Calculated properties

* CuO (space group P42/mmc), +2% uniaxial strain along [110], other dimensions held: DFT (PBEsol) DOS within ~0.2 eV of E_F 0.558 states/eV per atom, ⟨v_F⟩ 2.975 10⁵ m/s
* monoclinic TiMo2NiSi4 (space group Pm), -2% uniaxial strain along [100]: r2SCAN+rVV10 DOS within ~0.2 eV of E_F 0.445 states/eV per atom
* orthorhombic Si4CGe3 (space group Amm2), +1.6% uniaxial strain along [010]: PBE+D3(BJ) (remark: doubtful) DOS within ~0.2 eV of E_F 0.113 states/eV per atom
* monoclinic Nb2Se3 (space group P21/m): DFT (r2SCAN) DOS within ~0.2 eV of E_F 0.465 states/eV per atom
* monoclinic ordered Ta0.6Nb0.4C (space group Cm): DFT (r2SCAN) DOS within ~0.2 eV of E_F 0.766 states/eV per atom
* cubic LiIrGa2 (space group Fm-3m): DFT (PBEsol) DOS within ~0.2 eV of E_F 0.384 states/eV per atom, ⟨v_F⟩ 8.197 10⁵ m/s, unscreened plasma energy averaged over polarisation directions 7.444 eV, ρ_0λ averaged over transport directions 8.068 10⁻¹⁶ Ω m²
* tetragonal MnCoNi (space group I4mm): DFT (PBEsol) (remark: not the ground state) DOS within ~0.2 eV of E_F 1.528 states/eV per atom, ⟨v_F⟩ 1.833 10⁵ m/s, electron spin polarization in an energy window around E_F -5.08 %, maximum atom-resolved spin moment 2.493 μ_B
* tetragonal FeRuCo3Ni3 (space group P-4m2): DFT (PBE) DOS within ~0.2 eV of E_F 1.181 states/eV per atom, electron spin polarization in an energy window around E_F -17.76 %, maximum atom-resolved spin moment 2.742 μ_B
* tetragonal SnH (space group P42/mmc): DFT (LDA) DOS within ~0.2 eV of E_F 0.310 states/eV per atom, ⟨v_F⟩ 11.10 10⁵ m/s
* L10 PtNi, at 16 GPa: DFT (PBEsol) DOS within ~0.2 eV of E_F 1.744 states/eV per atom
* tetragonal LiFeP (space group P4/nmm): SCAN DOS within ~0.2 eV of E_F 0.476 states/eV per atom
* hexagonal TiReS4 (space group P-6m2), at 6 GPa: r2SCAN+rVV10 DOS within ~0.2 eV of E_F 0.728 states/eV per atom
* cubic CsTlI3 (space group Pm-3m): DFT (r2SCAN) DOS within ~0.2 eV of E_F 0.277 states/eV per atom
* NbWS3Se (space group P3m1), -1% biaxial strain in the (0001) plane: GFN1-xTB (tight binding) DOS within ~0.2 eV of E_F 0.738 states/eV per atom, ΔE vs. the undeformed cell 1.791 meV per atom, mean biaxial stress (tension positive) -1.771 GPa
* monoclinic IrPt2NiSi4 (space group Pm), -1.5% biaxial strain in the (001) plane: DFT (PBE) DOS within ~0.2 eV of E_F 0.248 states/eV per atom
* L12 CuNi3: DFT (PBEsol) (remark: doubtful) DOS within ~0.2 eV of E_F 1.171 states/eV per atom, ⟨v_F⟩ 2.673 10⁵ m/s, electron spin polarization in an energy window around E_F -55.99 %
* orthorhombic AgCuO4 (space group Amm2), at 7.5 GPa: DFT (PBEsol) DOS within ~0.2 eV of E_F 0.698 states/eV per atom
* tetragonal Cr2In (space group I4/mmm), +3.6% shear strain between [100] and [001]: DFT (r2SCAN) DOS within ~0.2 eV of E_F 0.789 states/eV per atom, ⟨v_F⟩ 3.305 10⁵ m/s, ΔE vs. the undeformed cell 5.670 meV per atom, τ 3.481 GPa
* orthorhombic Ag2NiSn (space group Pmm2), +1.5% biaxial strain in the (001) plane: DFT (PBEsol) DOS within ~0.2 eV of E_F 0.481 states/eV per atom, ΔE vs. the undeformed cell 2.482 meV per atom, mean biaxial stress (tension positive) 1.651 GPa
* L12 HfRh3, -1.2% biaxial strain in the (001) plane: rev-vdW-DF2 DOS within ~0.2 eV of E_F 0.896 states/eV per atom, ⟨v_F⟩ 4.272 10⁵ m/s, ΔE vs. the undeformed cell 4.688 meV per atom, mean biaxial stress (tension positive) -4.188 GPa
* tetragonal SrPd2AsSb (space group I4mm): DFT (r2SCAN) DOS within ~0.2 eV of E_F 0.380 states/eV per atom
* orthorhombic InCuAu2Sn2 (space group Immm): DFT (PBEsol) DOS within ~0.2 eV of E_F 0.373 states/eV per atom
* bcc In: DFT (PBE) DOS within ~0.2 eV of E_F 0.462 states/eV per atom, ⟨v_F⟩ 15.15 10⁵ m/s, elastic stiffness coefficient c11 33.47 GPa, elastic stiffness coefficient c12 33.99 GPa, elastic stiffness coefficient c44 8.93 GPa
* CrTiHfN3 (space group P3m1), -1% biaxial strain in the (0001) plane: DFT (PBE) DOS within ~0.2 eV of E_F 0.382 states/eV per atom, electron spin polarization in an energy window around E_F 3.13 %, maximum atom-resolved spin moment 2.218 μ_B, ΔE vs. the undeformed cell 3.129 meV per atom, mean biaxial stress (tension positive) -5.057 GPa
* orthorhombic ordered Ta0.25Nb0.75N (space group Imm2), +2.4% biaxial strain in the (001) plane: rSCAN DOS within ~0.2 eV of E_F 0.165 states/eV per atom
* rhombohedral ordered Ge0.2Sn0.8C (space group R3m): r2SCAN+rVV10 DOS within ~0.2 eV of E_F 0.339 states/eV per atom
* rhombohedral MnCoSn2O6 (space group R3), -2.4% biaxial strain in the (0001) plane: DFT (PBE) DOS within ~0.2 eV of E_F 0.602 states/eV per atom, electron spin polarization in an energy window around E_F 97.10 %, maximum atom-resolved spin moment 4.200 μ_B
* monoclinic Fe5Pt2Ni3 (space group P2/m), at 8 GPa: DFT (PBE) DOS within ~0.2 eV of E_F 0.625 states/eV per atom, electron spin polarization in an energy window around E_F -30.41 %, maximum atom-resolved spin moment 2.648 μ_B
* tetragonal LaFe2Si2 (space group I4/mmm): DFT (r2SCAN) DOS within ~0.2 eV of E_F 0.574 states/eV per atom
* orthorhombic BaCo2CN (space group Fmmm), +3% biaxial strain in the (001) plane, other dimensions held: DFT (LDA) DOS within ~0.2 eV of E_F 0.578 states/eV per atom
* Zr2MoN3 (space group P-3m1), -0.8% uniaxial strain along [0001]: DFT (PBE) DOS within ~0.2 eV of E_F 0.503 states/eV per atom
* orthorhombic ordered Ta0.5Nb0.5Ru (space group Pmmm): DFT (PBE) DOS within ~0.2 eV of E_F 1.106 states/eV per atom, ⟨v_F⟩ 4.021 10⁵ m/s